CO adsorbed on Co/Si-terminated CoSi(100) precovered with 3.8 CO per nm², 1.56 nm² cell
functional: rev-vdW-DF2
shortest bond from adsorbate C to surface Co: 1.75 Å
C-O bond length within the adsorbate: 1.16 Å

CH3CHCH2 on the mixed aluminum/cobalt-terminated CoAl (110) surface
functional: rev-vdW-DF2
shortest bond from adsorbate C to surface Co: 2.04 Å
shortest bond from adsorbate C to surface Al: 2.31 Å
shortest bond from adsorbate H to surface Co: 1.74 Å
longest C-H bond length within the adsorbate: 1.17 Å
longest C-C bond length within the adsorbate: 1.51 Å

adsorbed CH3N(CH)CH2CN(CH2)CH3 on Co(0001)
functional: rev-vdW-DF2
shortest bond from adsorbate C to surface Co: 1.88 Å
shortest bond from adsorbate H to surface Co: 1.77 Å
shortest bond from adsorbate N to surface Co: 2.00 Å
C-H bond length within the adsorbate: 1.18 Å
longest C-N bond length within the adsorbate: 1.47 Å
C-C bond length within the adsorbate: 1.52 Å

cyclo[C(CH2CH3)CH2CH2CHCH](ads) on CoSi2(110), Co/Si-terminated
functional: rev-vdW-DF2
shortest bond from adsorbate C to surface Co: 2.17 Å
shortest bond from adsorbate C to surface Si: 1.94 Å
longest C-C bond length within the adsorbate: 1.55 Å